Simulation summary

With r2SCAN, we obtain for Cl_O in amorphous Ga-Zn oxide (Ga:Zn = 2:1) (charge +1, as a chloride ion, with Cl bonded to Ga at 2.23 Å, Zn at 2.39 Å, Ga at 2.61 Å) (remark: a learned potential made the glass) a harmonic frequency of the defect's highest localized mode with the host clamped of 348 cm⁻¹ and a Bader partial charge on that chlorine of -0.65 e.
With r2SCAN, we obtain for F_O in amorphous In-Ga oxide (In:Ga = 3:1) (q = +1, fluoride, d(F–In) = 2.21 Å, 2.36 Å, 2.58 Å) (remark: a learned potential made the glass) a harmonic frequency of the defect's highest localized mode with the host clamped of 321 cm⁻¹ and a Bader partial charge on that fluorine of -0.82 e.
Calculations on F_O in amorphous In-Ga oxide (In:Ga = 1:1) (net charge +1, twofold-coordinated fluoride, F–Ga distances 1.86 and 2.03 Å) with r2SCAN (remark: a learned potential made the glass; a lower form exists; it settled at another place or with other bonds) yield a harmonic frequency of the defect's highest localized mode with the host clamped of 478 cm⁻¹ and a Bader partial charge on that fluorine of -0.79 e.
Calculations on interstitial chlorine in amorphous indium gallium zinc oxide (In:Ga:Zn = 4:1:1) (charge -1, as a chloride ion, with Cl bonded to Zn at 2.40 Å, In at 2.55 Å, In at 2.78 Å, In at 2.98 Å) with r2SCAN (remark: a learned potential made the glass) yield a harmonic frequency of the defect's highest localized mode with the host clamped of 257 cm⁻¹ and a Bader partial charge on that chlorine of -0.67 e.